Simulation summary

rev-vdW-DF2 predicts that WS3 in Pbcn has a volume of 24.2 A^3/atom.
r2SCAN predicts that FeBiO in R-3m has a volume of 17.9 A^3/atom.
r2SCAN predicts that Ga7P5Sb2 in R3m has a volume of 22.5 A^3/atom.
r2SCAN predicts that Na2Hg2AsP in P-4m2 has a volume of 22.7 A^3/atom.